Compound & System & Theory & Remark & Shortest Si-Mo distance [Å] & Bader charge of the Si solute [e] & Expansion normal to the boundary, relative to the clean one [Å] \\
\hline
bcc Mo Σ5 (310)[001] symmetrical tilt grain boundary containing Si & substituting for Mo, 6.37 solute atoms per nm² & r²SCAN & the solute changed the boundary's structure & 2.47 & -0.60 & -0.39 \\